Simulation summary

| crystal | symmetry | method | total magnetic moment per atom [μB per atom] |
|---|---|---|---|
| La2In | Cmmm | r2SCAN | 0.00 |
| K2SnI4 | C2/m | r2SCAN | 0.00 |